DFT results

crystal; symmetry; case; theory; DOS near EF (about ±0.2 eV) [states/eV per atom]; strain energy Es [meV/atom]; uniaxial normal stress (compression negative) [GPa]; average vF [10⁵ m/s]
CdSnP2; R3m; +1.5% axial strain in the [0001] direction; DFT-PBEsol; 0.147; 1.510; 1.322; 3.493